Computed values

1L MoS2 covered by amorphous SiO2, Mo atom (bonded to 5 S at 2.35 to 2.39 Å; 2.3 Å from the defect's centre; 3.0 Å into the monolayer MoS2 from the other interface) at an S vacancy (charge 0; 1.5 Å into the monolayer MoS2 from the interface) in a stack by r2SCAN ΔSCF on HSE06+D3(BJ) geometries (remark: atoms' shifts narrowly missed their lab check; one small model of the interface; includes a wider rearrangement of the stack; atoms move off their sites) -> core-level Mo 3d binding-energy shift (relative to the mean line inside the monolayer MoS2 without the defect) -0.14 eV
sandwich of non-crystalline Al2O3 between molybdenum (110) slabs enriched in oxygen by 6.2 atoms per nm², Mo atom (bonded to 1 Si at 2.50 Å and 12 Mo at 2.68 to 3.14 Å; bonded to the added Si; 2.3 Å into the electrode from the electrode's outer plane) at Si on Mo's site (0.3 Å into the electrode from the electrode's outer plane) in a stack by r2SCAN ΔSCF (remark: atoms' shifts narrowly missed their lab check; one small model of the interface; the stack has a lower, rebuilt form) -> core-level Mo 3d binding-energy shift (relative to the same atom without the defect) -0.18 eV
2H-MoS2 (space group P63/mmc), W on Mo's site next to a vacancy of S, 2H polytype, at the measured lattice, charge 0, atom: Mo with 5 S at 2.37 to 2.39 Å and 1 W at 3.06 Å, 2.4 Å from the defect by r2SCAN ΔSCF (remark: such values missed their lab check, which had only other elements) -> core-level Mo 3d binding-energy shift (relative to the perfect crystal) -0.14 eV, initial-state part of the Mo 3d shift (relative to the perfect crystal) -0.04 eV, final-state (screening) part of the Mo 3d shift (relative to the perfect crystal) -0.10 eV